First-principles data

crystal, space group, system, functional, mean bond length at the Cu site for 6-fold coordination [Å]
CuNiAlB2, "Cmmm, orthorhombic", 2:2 superlattice, r²SCAN, 2.388